Calculated properties

Formula  Symmetry  System  Method  Young's modulus (at small strain) [GPa]
CdTe  F-43m  stretched along [210], otherwise unconstrained  DFT-r2SCAN  32